[WC] LaRhPdSbAs, thin (100)-oriented layer, about 9 Å thick (on the ordered crystal's own axes), with Ir for the outermost Rh: work function φ = 4.15 eV
[DFT-HSE06] Ga2AlBAs4 in Cm: calculated largest energy gap near the Fermi level = 1.216 eV, calculated gap between the highest occupied and lowest unoccupied levels = 1.216 eV
[DFT-PBEsol] Al2O3 in Pm, neutral oxygen-site vacancy (site 1 of 9), 30-atom cell, Al-rich: E_f = 1.40 eV
[HISS] NiHfAs2(100) surface in P4/nmm, 7.6 Å film: work function φ = 4.76 eV
[DFT-r2SCAN] ordered Hf0.4Zr0.6N in I4/mmm: DOS near E_F (about ±0.4 eV) = 0.309 states/eV per atom
[DFT-PBEsol] CaYZn4(100) surface in Immm, 4.4 Å film: work function φ = 3.62 eV
[MS1] K3Pb2Cl8 in P-1: DOS near E_F (about ±0.4 eV) = 0.283 states/eV per atom
[HISS] ZrNbCAs in P-3m1: DOS near E_F (about ±0.4 eV) = 0.182 states/eV per atom
[HSEsol] Ru4Co3Au2 in Fmm2 (remark: not the ground state; doubtful: it relaxed to a cell whose proportions differ from the given one's by over 8%): magnetic moment = 1.19 μ_B/atom
[r2SCAN+D3(BJ)-ATM] ordered BaMg0.75Zn0.25Ge in Imm2 (remark: doubtful: it includes the strain energy of another functional's geometry): ΔE_f = -0.56 eV atom⁻¹
[DFT-r2SCAN] L10 NiPt, zinc substitutional on nickel, 1 in 16: substitution energy = -0.87 eV
[DFT-PBEsol] B4PAsSb2 in R3m: electron band mass = 0.32 m_0